formula; space group; system; method; remark; b(⁶¹Ni) (A∥ = a_iso + 2b) [MHz]
rutile O2Ti; P4_2/mnm; nickel-for-titanium substitution, charge -2, spin 1, about D2h symmetry, nucleus: Ni with 6 O at 2.04 to 2.05 Å, part of the defect and with the most spin; DD-PBE0 on HSE06 geometries; "transition-metal guests' couplings missed their lab check; the orbital term is left out, and may be large"; -4.65